r²SCAN+rVV10 run on SrZn (P6_3/mmc) finished: Zn–Zn nearest-neighbor distance = 2.58 Å, NN Sr–Zn separation = 3.29 Å
r²SCAN+rVV10 run on InAl2As3 (Cc) finished: NN Al–As separation = 2.44 Å, NN In–As separation = 2.61 Å
r²SCAN run on 6H-perovskite Ba3BiRu2O9 finished: NN Ru–O separation = 1.93 Å, NN Bi–O separation = 2.28 Å, NN Ba–O separation = 2.75 Å
r²SCAN run on YbNi2B2C (I4/mmm) finished: NN B–C separation = 1.48 Å, NN Ni–B separation = 2.07 Å, NN Yb–C separation = 2.47 Å
r²SCAN+rVV10 run on La6Co2Ni (P-31m) finished: NN La–Co separation = 2.74 Å, NN La–Ni separation = 2.81 Å
r²SCAN+rVV10 run on beta′-As2Te3 (P2_1/m) finished: NN As–Te separation = 2.72 Å
r²SCAN run on hafnon (HfSiO4) finished: NN Si–O separation = 1.62 Å, NN Hf–O separation = 2.12 Å
r²SCAN+rVV10 run on CaNi (P63/mmc) finished: Ni–Ni nearest-neighbor distance = 2.26 Å, NN Ca–Ni separation = 2.95 Å